Calculations on Ag2CdHgAs2S6 (P1) with WC (remark: doubtful: it includes the strain energy of another functional's geometry) yield a ΔE_mix vs. Cc AgHgAsS3 and Cc AgCdAsS3 of -0.188 meV per atom.